{"formula": "Ho3AlC3", "sg": "Pmma, no. 51", "xc": "r²SCAN", "atomic volume [Å³/atom]": 17}